DFT results

| formula | space group | functional | result |
|---|---|---|---|
| lanthanum iron palladium germanide (La3Fe2Pd2Ge4) | Immm | r2SCAN | mean Bader basin volume (La) 21.9 Å³; mean Bader basin volume (Fe) 14.7 Å³; mean Bader basin volume (Pd) 23.4 Å³; mean Bader basin volume (Ge) 22.0 Å³ |
| Rb3Cu2Cl7 | Ccce | r²SCAN+rVV10 | electron effective mass 3.70 electron masses |